Computed values

compound; space group; case; functional; result
B2 MgY; Pm-3m; (110) surface, 16.1 Å film; PBEsol; electronic DOS in a window of about ±0.2 eV centered on the Fermi energy 1.292 states/eV per atom
ZrTi3N4 (010); C2/m; 6.1 Å slab; LDA; electronic DOS in a window of about ±0.2 eV centered on the Fermi energy 0.507 states/eV per atom
orthorhombic Co2Si (100); -; 9.8 Å slab; r2SCAN; "electronic DOS in a window of about ±0.2 eV centered on the Fermi energy 0.641 states/eV per atom; spin polarisation of the electronic states near the Fermi level -49.77 %; maximum local spin moment 1.740 Bohr magnetons"
Ta (111); Im-3m; 4.7 Å slab; LDA; electronic DOS in a window of about ±0.2 eV centered on the Fermi energy 0.858 states/eV per atom
6R-CaSi2 (11-20); -; 3.9 Å slab; PBE; electronic DOS in a window of about ±0.2 eV centered on the Fermi energy 0.481 states/eV per atom
WMo; Imma; (001) surface, 17.8 Å film; LDA; electronic DOS in a window of about ±0.2 eV centered on the Fermi energy 0.659 states/eV per atom
trigonal IrTe2; -; two-dimensional crystal, 2-layer-thick film; PBE+D3(BJ); electronic DOS in a window of about ±0.2 eV centered on the Fermi energy 0.678 states/eV per atom
NiSb2; -; (100) slab, thickness of about 10 Å, with substitution of the outermost Sb by P; PBE; electronic DOS in a window of about ±0.2 eV centered on the Fermi energy 0.373 states/eV per atom